Crystal; Functional; Remark; Result
glassy Si18.8Al10.1B7.2O63.8; r²SCAN with HSE06's shift; a learned potential made the glass; "theoretical optical band gap (Tauc) 6.98 eV; n at 633 nm 1.522"
glassy Si20.1Al8.3B7.6O64; r²SCAN; a learned potential made the glass; dielectric constant κ (static) 4.18
amorphous Al56Si30Ti14 oxide; r²SCAN; a learned potential made the glass; dielectric constant κ (static) 7.90
glassy Si27.9Al4.5B2.1O65.6; r²SCAN with HSE06's shift; a learned potential made the glass; "theoretical optical band gap (Tauc) 7.38 eV; n at 633 nm 1.470"
amorphous Hf54Y24Al11Ti11 oxide; r²SCAN+rVV10; a learned potential made the glass; "density 7.304 g/cm³; elastic modulus (E) 142 GPa; avg. CN of cations 6.17; bond length averaged over all bonds 2.122 angstrom; formation energy relative to the pure elements -3.68 eV atom⁻¹"
glassy germanium-antimony-tellurium-selenium (39 at.% Ge, 19 at.% Sb, 22 at.% Te and 20 at.% Se); r²SCAN with HSE06's shift; a learned potential made the glass; n at 1550 nm 4.595
glassy germanium-arsenic-selenium (39 at.% Ge, 26 at.% As and 35 at.% Se); r²SCAN+rVV10; a learned potential made the glass; "density 4.770 g/cm³; elastic modulus (E) 33.2 GPa; ⟨CN⟩ 3.05; bond length averaged over all bonds 2.460 angstrom; formation energy relative to the pure elements -0.0484 eV atom⁻¹"
glassy La17.5Si14.1Hf5.6O57.2N5.7; r²SCAN; a learned potential made the glass; dielectric constant κ (static) 15.2
glassy GeSbSe2; r²SCAN; a learned potential made the glass; dielectric constant κ (static) 23.5
glassy Sn11In10.6Al9.5Ga6.8O62.2; r²SCAN with HSE06's shift; a learned potential made the glass; n at 633 nm 1.951
glassy Zn29.8Sn10.9Ga3.1O56.2; r²SCAN+rVV10; a learned potential made the glass; "density 5.912 g/cm³; elastic modulus (E) 102 GPa; avg. CN of cations 4.68; bond length averaged over all bonds 2.007 angstrom; formation energy relative to the pure elements -1.66 eV atom⁻¹"
glassy In32Ga8O60; r²SCAN with HSE06's shift; a learned potential made the glass; n at 633 nm 2.103
glassy SiC0.731N0.192 (ρ = 2.371 g/cm³); r²SCAN+rVV10; a learned potential made the glass; "elastic modulus (E) 178 GPa; bond length averaged over all bonds 1.932 angstrom; formation energy relative to the pure elements 0.105 eV atom⁻¹; p -8.1 GPa"
glassy indium-germanium-arsenic-selenium (10 at.% In, 8 at.% Ge, 50 at.% As and 32 at.% Se); r²SCAN; a learned potential made the glass; dielectric constant κ (static) 16.2
glassy Al20.9Ta11.3La3.2O64.5; r²SCAN; a learned potential made the glass; dielectric constant κ (static) 13.1
amorphous In54Zn34Si6Sn6 oxide; r²SCAN+rVV10; a learned potential made the glass; "density 6.213 g/cm³; elastic modulus (E) 99.4 GPa; avg. CN of cations 5.04; bond length averaged over all bonds 2.076 angstrom; formation energy relative to the pure elements -1.80 eV atom⁻¹"
glassy Si26.1Ba3.5Ti3.1B2.1O65.2; r²SCAN; a learned potential made the glass; dielectric constant κ (static) 5.60
amorphous Ta80Y13Al7 oxide; r²SCAN with HSE06's shift; a learned potential made the glass; "theoretical optical band gap (Tauc) 4.73 eV; n at 633 nm 2.081"
glassy Si36.3B3.2O27.3N33.3; r²SCAN+rVV10; a learned potential made the glass; "density 2.641 g/cm³; elastic modulus (E) 153 GPa; avg. CN of cations 3.91; bond length averaged over all bonds 1.680 angstrom; formation energy relative to the pure elements -1.78 eV atom⁻¹"
glassy Hf22.1La13.5O64.4; r²SCAN; a learned potential made the glass; dielectric constant κ (static) 22.1
melt-quenched amorphous titanium-cobalt-tantalum (57 at.% Ti, 30 at.% Co and 13 at.% Ta); r²SCAN; a learned potential made the glass; "density 7.576 g/cm³; ⟨CN⟩ 12.5; bond length averaged over all bonds 2.790 angstrom; formation energy relative to the pure elements -0.0550 eV atom⁻¹"
amorphous Hf71Ba17Al12 oxide; r²SCAN; a learned potential made the glass; dielectric constant κ (static) 16.4
glassy Si37.3Ca2O29.2N31.6; r²SCAN+rVV10; a learned potential made the glass; "density 2.844 g/cm³; elastic modulus (E) 173 GPa; avg. CN of cations 4.15; bond length averaged over all bonds 1.760 angstrom; formation energy relative to the pure elements -1.92 eV atom⁻¹"
glassy germanium-antimony-sulfur (5 at.% Ge, 24 at.% Sb and 71 at.% S); r²SCAN+rVV10; a learned potential made the glass; "density 3.411 g/cm³; elastic modulus (E) 18.0 GPa; bond length averaged over all bonds 2.366 angstrom; formation energy relative to the pure elements -0.126 eV atom⁻¹"
amorphous B46H29C15N10 at 1.851 g/cm³; r²SCAN; a learned potential made the glass; dielectric constant κ (static) 6.89
a-(Y₂O₃)₀.₇₅₄(HfO₂)₀.₂₄₆; r²SCAN+rVV10; a learned potential made the glass; "density 5.689 g/cm³; elastic modulus (E) 113 GPa; avg. CN of cations 6.10; bond length averaged over all bonds 2.258 angstrom; formation energy relative to the pure elements -3.81 eV atom⁻¹"
amorphous Ge40Se52Te8; r²SCAN with HSE06's shift; a learned potential made the glass; n at 1550 nm 2.970
amorphous Ta89Sc11 oxide; r²SCAN; a learned potential made the glass; dielectric constant κ (static) 18.5
glassy Zr31.6Sc2O66.3; r²SCAN with HSE06's shift; a learned potential made the glass; "theoretical optical band gap (Tauc) 5.06 eV; n at 633 nm 2.193"
glassy Ga23Zn21.2O55.8; r²SCAN with HSE06's shift; a learned potential made the glass; n at 633 nm 1.926
amorphous Al51Mg29Y20 oxynitride with 23% N; r²SCAN with HSE06's shift; a learned potential made the glass; "theoretical optical band gap (Tauc) 4.31 eV; n at 633 nm 1.854"
amorphous In51Zn23Sn13W13 oxide; r²SCAN with HSE06's shift; a learned potential made the glass; "theoretical optical band gap (Tauc) 2.98 eV; n at 633 nm 2.098"